First-principles data

When (CH₃)₃CN ligand loss from Mo((CH₃)₃CN)(NH₃)* to give Mo(NH₃)* and (CH₃)₃CN* on the Mo/N-terminated β-Mo₂N(001) surface is calculated with r²SCAN+rVV10//rev-vdW-DF2 (remark: this method puts whole depositions too far uphill), the reaction energy (each species adsorbed separately) is 0.33 eV.

When the reaction SiI2CH3* → SiICH3* + I* on Si-terminated Mo3Si(110) is calculated with rev-vdW-DF2 (remark: not checked against measurements), the reaction energy (each species adsorbed separately) is 0.01 eV.

We ran RPBE//rev-vdW-DF2 on the reaction Mo(CH2CHCH2)Cp(CO)* → Mo(CH2CHCH2)(Cp)* + CO* on Mo(111) (remark: this method puts whole depositions too far uphill) and found that its reaction energy (each species adsorbed separately) is -0.44 eV.

When the surface reaction Ti(NH)I₃(ads) + H(ads) → Ti(NH)I₂(ads) + HI(ads) on N/Ti-terminated TiN(100) is calculated with r²SCAN+rVV10//rev-vdW-DF2 (remark: this method puts whole depositions too far uphill), the reaction energy (each species adsorbed separately) is 1.93 eV.

We ran RPBE//rev-vdW-DF2 on CH₂C(CH)O* dissociation to CH₂C(C)O* + H* at the (111) surface of rhodium (remark: not checked against measurements) and found that its reaction energy (each species adsorbed separately) is -0.04 eV.

We ran RPBE//r²SCAN+rVV10 on the etch step *OH + *OH → *O + H2O(g) (H2O forming from OH and a neighbouring OH; once the site has reacted with 2 HF) on bare tetragonal SrTiO3(001), SrO-ended (1.21 nm² cell) (remark: not checked against measurements; the initial surface may have a lower form) and found that its reaction energy (to the separated products) is 1.33 eV and its reaction energy (to the adsorbed products, before desorption) is 0.75 eV.

We ran rev-vdW-DF2 on HCOOH* dissociation to HCOO* + H* at the (101̄1) surface of ruthenium (remark: not checked against measurements) and found that its reaction energy (each species adsorbed separately) is -1.04 eV.

We ran PBE0-D3(BJ) on r²SCAN+rVV10 geometries on the reaction Zr-O + H2 → Zr-H + H-O of one molecule with one Zr-O bond in ZrO₂ (amorphous) (lowest found in a search over such bonds) (remark: the same calculation in r2SCAN+rVV10 missed its lab check on reaction energies; a learned potential made the glass; the search is unsure in glasses with a metal; the attacked bond doesn't fully break; includes a lasting rearrangement of the glass) and found that its reaction energy (from the free gas and the empty glass, negative if favourable) is 0.18 eV.

We ran rev-vdW-DF2 on SiCl₃F* dissociation to SiCl₂F* + Cl* on Si-terminated PtSi(011) (cell axes ordered b < a < c) (remark: not checked against measurements) and found that its reaction energy (each species adsorbed separately) is -1.38 eV.

When the reaction O-H* + MoO2Cl2 → O-MoOCl2(OH)* at a full inhibitor layer of acetic acid (bound by AcOH + OH* → C2H3O2* + H2O; 3.9 per nm²), less one molecule per cell, on amorphous Ta₂O₅ with 4.7 OH/nm² (1.27 nm² cell) is calculated with ωB97M-V//r²SCAN+rVV10 (remark: not checked against measurements; one patch of a glass that a learned potential made; other bonds change too; the slab has a lower form), the reaction energy (from the separated reactants to the adsorbed products) is -1.09 eV.

When the reaction Hf(NMe2)4 → Hf(NMe2)3* + NMe2* (Hf(NMe2)4 = tetrakis(dimethylamido)hafnium) on pristine (110) surface of NiAl (0.92 nm² cell) is calculated with optB88-vdW//r²SCAN+rVV10 (remark: not checked against measurements), the reaction energy (from the separated reactants to the adsorbed products) is -1.56 eV.

When the reaction Si2Cl6* → SiCl2SiCl3* + Cl* on Si-terminated CoSi2(111) precovered with 2.0 Co(Cp) per nm² (1.49 nm² cell) is calculated with RPBE//rev-vdW-DF2 (remark: not checked against measurements), the reaction energy (each species adsorbed separately) is -0.23 eV.

When the reaction O-H* + HfCpCl3 → O-Hf(C5H5)Cl2* + HCl (HfCpCl3 = trichloro(cyclopentadienyl)hafnium) on methylated amorphous SiO₂ with 2.8 Si-CH₃/nm² and 1.4 OH/nm² (model of SiOCH) (1.45 nm² cell) is calculated with optB88-vdW//r²SCAN+rVV10 (remark: not checked against measurements; one patch of a glass that a learned potential made; the slab may have a lower form), the reaction energy (from the separated reactants to the adsorbed products) is -0.80 eV, the reaction energy (from the separated reactants to the separated products) is -0.41 eV and the desorption energy of the gaseous product is 0.39 eV.

When the reaction chain-C6* → CCCC* + C2* on Si-terminated C54-TiSi2(111) (chain-C6: a chain of bare carbon atoms) is calculated with r²SCAN+rVV10//rev-vdW-DF2 (remark: not checked against measurements; the surface itself rearranges), the reaction energy (each species adsorbed separately) is 0.81 eV.

We ran RPBE//rev-vdW-DF2 on SiFI₂* dissociation to SiI₂* + F* on Ni-terminated δ-Ni₂Si(100) (cell axes ordered b < a < c) (remark: not checked against measurements; a bond is so stretched that an adsorbate may be little more than its pieces) and found that its reaction energy (each species adsorbed separately) is 0.73 eV.

When the reaction CH3CH* → CH3* + CH* on Cu(111) is calculated with optB88-vdW//rev-vdW-DF2 (remark: not checked against measurements), the reaction energy (each species adsorbed separately) is 0.83 eV.

We ran rev-vdW-DF2//r²SCAN+rVV10 on the reaction OctPO3H2 → C8H18O3P* + H* (by O-H scission; OctPO3H2 = octylphosphonic acid) on amorphous Al2O3 with 7.2 OH per nm² (2.22 nm² cell) (remark: not checked against measurements; one patch of a glass that a learned potential made; other bonds change too; the slab has a lower form) and found that its reaction energy (from the separated reactants to the adsorbed products, with the surface annealed) is -2.49 eV.

When the reaction [C4H9O3P]H* + Hf(MeCp)2Me(OMe) → [C4H9O3P]Hf(MeCp)2(OMe)* + CH4 (Hf(MeCp)2Me(OMe) = methoxo(methyl)bis(methylcyclopentadienyl)hafnium) at a full inhibitor layer of butylphosphonic acid (bound by BuPO3H2 + OH* → PC4H10O3* + H2O; 3.3 per nm²), less one molecule per cell, on amorphous HfO2 with 6.7 OH per nm² (1.19 nm² cell) is calculated with HSE06-D3(BJ)//r²SCAN+rVV10 (remark: not checked against measurements; one patch of a glass that a learned potential made), the reaction energy (from the separated reactants to the adsorbed products) is -2.34 eV and the reaction energy (from the separated reactants to the separated products) is -2.13 eV.

We ran RPBE//rev-vdW-DF2 on the reaction SiClI3* → SiClI2* + I* on Si-terminated ZrSi2(021) (axes c < a < b) (remark: not checked against measurements) and found that its reaction energy (each species adsorbed separately) is -1.74 eV.

We ran rev-vdW-DF2 on the reaction SiCl* → Cl* + Si* on Si-terminated TiSi(210) (axes b < c < a) (remark: not checked against measurements) and found that its reaction energy (each species adsorbed separately) is -0.25 eV.

When the reaction CH3C(CH3)N* + O* → CH3C(CH2)N* + OH* on Co(0001) is calculated with r²SCAN+rVV10//rev-vdW-DF2 (remark: not checked against measurements), the reaction energy (each species adsorbed separately) is -0.11 eV.

We ran r²SCAN+rVV10 on the etch step CCl4(g) → CCl3 (on 2 Ta) + Cl (on 1 Ta), where the CCl3 is held only through its Cl, with no bond from its C to the surface (CCl4 breaking its C-Cl bond) on bare cubic TaN(100), distorted (1.54 nm² cell) (remark: not checked against measurements; a far lower form of the product probably exists; its electronic state is in doubt; the ideal slab's distortion is peculiar to this cell) and found that its reaction energy (from the separated reactants to the product) is -3.86 eV.

We ran rev-vdW-DF2 on the step in which adsorbed WHO₂Cl and adsorbed H react to give adsorbed WO₂Cl and adsorbed H₂ on W(110) (remark: this method puts whole depositions too far uphill) and found that its reaction energy (each species adsorbed separately) is 0.57 eV.

When the elementary step cyclo[CCH₂CH₂CHCHCH₂CH₂CH]* → cyclo[CCH₂CH₂CHCCH₂CH₂CH]* + H* on the Ir(111) surface is calculated with rev-vdW-DF2 (remark: not checked against measurements), the reaction energy (each species adsorbed separately) is -0.47 eV.